Compound & Space group & Functional & r2SCAN BTE coherent share of κ$_{lat}$ at room temperature [%] & Mean ratio of phonon line width to phonon frequency at room temperature (DFT-BTE, r2SCAN) [%] \\
\hline
Y4Mg3In14Sn3N24 & P3 & Boltzmann equation in r2SCAN & 6.00 & 1.10 \\